Calculated properties

Crystal & Symmetry & System & Theory & Calculated lowest direct band-gap energy E_dir [eV] \\
\hline
GaAl3AsSb3 & P3m1, trigonal & (11-20) slab, 10.7 Å slab & sX-LDA & 1.314 \\
NaAlSe2 & C2/c, monoclinic & (010) slab, 4.4 Å slab & HSEsol & 4.072 \\